Computed values

compound  case  theory  remark  result
Ru(0001), with a quarter layer of O in hcp hollows (2×2)  reaction Ru(EtCp)2 → Ru(EtCp)* + EtCp* (Ru(EtCp)2 = bis(ethylcyclopentadienyl)ruthenium), 1.01 nm² cell, gas at 10 Pa  transition-state theory on optB88-vdW//r2SCAN+rVV10  r2SCAN+rVV10 missed its lab check on sticking probabilities; a structure isn't fully relaxed; crowded by its periodic images; the product can fall back, so it assumes a further step that takes 1 s; the saddle may be that of another motion; with estimated vibrations  log10(r_net / s⁻¹) per site at 150 °C, competing reactions neglected -6.8; log10(r_net / s⁻¹) per site at 250 °C, competing reactions neglected -3.9; log10(r_net / s⁻¹) per site at 350 °C, competing reactions neglected -4.9; log10(r_net / s⁻¹) per site at 450 °C, competing reactions neglected -6.1
hydroxylated monoclinic ZrO2(-111), with 4.5 bridging OH per nm²  reaction O-H* + Ru(PhEt)(Et-chd) → O-Ru(PhEt)(Et-chd·H)* (Ru(PhEt)(Et-chd) = (1-ethyl-1,4-cyclohexadiene)(ethylbenzene)ruthenium), 1.33 nm² cell, gas at 10 Pa  transition-state theory on ωB97M-V//r2SCAN+rVV10  r2SCAN+rVV10 missed its lab check on sticking probabilities; a lower path may exist; the product can fall back, so it assumes a further step that takes 1 s; with estimated vibrations  log10(r_net / s⁻¹) per site at 150 °C, competing reactions neglected -12.3; log10(r_net / s⁻¹) per site at 250 °C, competing reactions neglected -12.8; log10(r_net / s⁻¹) per site at 350 °C, competing reactions neglected -13.2; log10(r_net / s⁻¹) per site at 450 °C, competing reactions neglected -13.5
amorphous HfO2 surface with an OH density of 6.7 nm⁻²  reaction HfCl4 → HfCl3* + Cl* at a full inhibitor layer of butylphosphonic acid (bound by BuPO3H2 + OH* → PC4H10O3* + H2O; 3.3 per nm²), less one molecule per cell,, 1.19 nm² cell, gas at 10 Pa  transition-state theory on r2SCAN+rVV10  not checked against measurements; an unconfirmed saddle; one patch of a glass that a learned potential made; the product can fall back, so it assumes a further step that takes 1 s; with estimated vibrations  log10(r_net / s⁻¹) per site at 150 °C, competing reactions neglected -0.4; log10(r_net / s⁻¹) per site at 250 °C, competing reactions neglected -0.1; log10(r_net / s⁻¹) per site at 350 °C, competing reactions neglected -0.1
bare W(110) surface  reaction [C7H5O]* + HfCp(NMe2)3 → NMe2* + [C7H5O]Hf(C5H5)(NMe2)2* (HfCp(NMe2)3 = (cyclopentadienyl)tris(dimethylamido)hafnium) at a full inhibitor layer of benzaldehyde (bound by benzaldehyde → C7H5O* + ½ H2; 2.0 per nm²), 1.48 nm² cell, gas at 10 Pa  transition-state theory on rev-vdW-DF2//r2SCAN+rVV10  not checked against measurements; with estimated vibrations  log10(r_net / s⁻¹) per site at 150 °C, competing reactions neglected -18.4; log10(r_net / s⁻¹) per site at 250 °C, competing reactions neglected -16.3; log10(r_net / s⁻¹) per site at 350 °C, competing reactions neglected -14.8
amorphous Si3N4 with 4.3 NH2 and 4.3 NH per nm²  reaction [C2H3O2]* + HfCp(OMe)3 → OMe* + [C2H3O2]Hf(C5H5)(OMe)2 (HfCp(OMe)3 = (cyclopentadienyl)trimethoxohafnium) at a full inhibitor layer of acetic acid (bound by AcOH + NH2* → C2H3O2* + NH3; 4.3 per nm²), less one molecule per cell,, 1.16 nm² cell, gas at 10 Pa  transition-state theory on HSE06-D3(BJ)//r2SCAN+rVV10  not checked against measurements; its edge-sharing tetrahedra may be unusually reactive; one patch of a glass that a learned potential made; the slab has a lower form; with estimated vibrations  log10(r_net / s⁻¹) per site at 150 °C, competing reactions neglected -16.9; log10(r_net / s⁻¹) per site at 250 °C, competing reactions neglected -14.9; log10(r_net / s⁻¹) per site at 350 °C, competing reactions neglected -13.6
pristine TiN(100)  reaction [CH3O]* + Ru(dmbd)(CO)3 → [CH3O]Ru(dmbd)(CO)2* + CO (Ru(dmbd)(CO)3 = tricarbonyl(2,3-dimethylbutadiene)ruthenium) at a full inhibitor layer of trimethoxy(propyl)silane (bound by Si(nPr)(OMe)3 → SiC5H13O2* + CH3O*; 1.7 per nm²), less one molecule per cell,, 1.78 nm² cell, gas at 10 Pa  transition-state theory on optB88-vdW//r2SCAN+rVV10  not checked against measurements; a spectator ligand has slipped on or left its metal; from a constrained structure, not a true saddle; its electronic state is in doubt; the constraint may raise the top; with estimated vibrations  log10(r_net / s⁻¹) per site at 150 °C, competing reactions neglected -16.6; log10(r_net / s⁻¹) per site at 250 °C, competing reactions neglected -12.0; log10(r_net / s⁻¹) per site at 350 °C, competing reactions neglected -10.6
amorphous SiO2 surface with an OH density of 4.1 nm⁻²  reaction O-[C3H9Si]* + MoF6 → O-MoF5* + [C3H9Si]F at a full inhibitor layer of (dimethylamino)trimethylsilane (bound by SiMe3(NMe2) + H* → SiC3H9* + C2H7N; 2.8 per nm²), 1.45 nm² cell, gas at 10 Pa  transition-state theory on r2SCAN+rVV10  not checked against measurements; one patch of a glass that a learned potential made; the slab has a lower form; with estimated vibrations  log10(r_net / s⁻¹) per site at 250 °C, competing reactions neglected -13.2; log10(r_net / s⁻¹) per site at 400 °C, competing reactions neglected -10.1; log10(r_net / s⁻¹) per site at 550 °C, competing reactions neglected -8.1
bare Cu(111)  reaction Hf(NMe2)4 → Hf(NMe2)3* + NMe2* (Hf(NMe2)4 = tetrakis(dimethylamido)hafnium) at a full inhibitor layer of 3-hexyne (bound by hexyne → C6H9* + ½ H2; 2.7 per nm²), less one molecule per cell,, 1.48 nm² cell, gas at 10 Pa  transition-state theory on r2SCAN+rVV10  not checked against measurements; an unconfirmed saddle; the inhibitors move aside, over an unknown barrier; the product can fall back, so it assumes a further step that takes 1 s; with estimated vibrations  log10(r_net / s⁻¹) per site at 150 °C, competing reactions neglected -21.7; log10(r_net / s⁻¹) per site at 250 °C, competing reactions neglected -21.1; log10(r_net / s⁻¹) per site at 350 °C, competing reactions neglected -20.6
Si(100)-(2×1) with two H per dimer, one on each dimer atom  reaction Si-H* + HfCp(OMe)3 → Si-Hf(C5H5)(OMe)2* + MeOH (HfCp(OMe)3 = (cyclopentadienyl)trimethoxohafnium), 1.18 nm² cell, gas at 10 Pa  transition-state theory on r2SCAN+rVV10  this method missed its lab check on sticking probabilities; with estimated vibrations  log10(r_net / s⁻¹) per site at 150 °C, competing reactions neglected -12.1; log10(r_net / s⁻¹) per site at 250 °C, competing reactions neglected -10.6; log10(r_net / s⁻¹) per site at 350 °C, competing reactions neglected -9.6; log10(r_net / s⁻¹) per site at 450 °C, competing reactions neglected -8.8
amorphous Al2O3 surface with an OH density of 7.2 nm⁻²  reaction O-H* + MoCp2H2 → O-MoH2(C5H5)* + CpH (MoCp2H2 = bis(cyclopentadienyl)dihydridomolybdenum) at a full inhibitor layer of acetic acid (bound by AcOH + OH* → C2H3O2* + H2O; 5.4 per nm²), less one molecule per cell,, 1.11 nm² cell, gas at 10 Pa  transition-state theory on r2SCAN+rVV10  not checked against measurements; a higher saddle may lie on the way; an unconfirmed saddle; one patch of a glass that a learned potential made; the reference layer relaxed to a lower form; the separated products may be too high; the slab has a lower form; with estimated vibrations  log10(r_net / s⁻¹) per site at 150 °C, competing reactions neglected -38.1; log10(r_net / s⁻¹) per site at 250 °C, competing reactions neglected -31.0; log10(r_net / s⁻¹) per site at 350 °C, competing reactions neglected -26.1
bare Mo(110) surface  reaction Mo(NtBu)2(NMe2)2 → Mo(NtBu)(NMe2)2* + NtBu* (Mo(NtBu)2(NMe2)2 = bis(tert-butylimido)bis(dimethylamido)molybdenum) at a full inhibitor layer of pyridine (bound by pyridine → C5H4N* + ½ H2; 4.6 per nm²), 1.54 nm² cell, gas at 10 Pa  transition-state theory on rev-vdW-DF2//r2SCAN+rVV10  not checked against measurements; from a constrained structure, not a true saddle; the final products' energy is unknown; the inhibitors move aside, over an unknown barrier; with estimated vibrations  log10(r_net / s⁻¹) per site at 150 °C, competing reactions neglected -106.3; log10(r_net / s⁻¹) per site at 250 °C, competing reactions neglected -87.2; log10(r_net / s⁻¹) per site at 350 °C, competing reactions neglected -74.2